With SCAN, we obtain for InCu2Co (#123) (remark: doubtful: the run may have ended in a false, metastable or unconverged electronic or spin state) a volume of 13 Å³ per atom.